First-principles data

With DFT-r2SCAN, we obtain for MgHg2ZnS4 (I-42m) (remark: without LO-TO splitting) a maximum zone-center phonon frequency (no LO-TO splitting) of 335 1/cm.

With DFT-PBEsol, we obtain for CdHgS2 (P3m1) (+2.4% biaxial strain in the (0001) plane) (remark: without LO-TO splitting) a maximum zone-center phonon frequency (no LO-TO splitting) of 280 1/cm.

With DFT-PBEsol, we obtain for InGa₃Al₂As₆ (P3m1) (remark: without LO-TO splitting) a maximum zone-center phonon frequency (no LO-TO splitting) of 367 1/cm.

With PET-MAD-S 1.6 (machine-learned potential), we obtain for CsCl-type PdAl (+2.4% (001) biaxial strain, out-of-plane dimension fixed) (remark: without LO-TO splitting) a maximum zone-center phonon frequency (no LO-TO splitting) of 211 1/cm.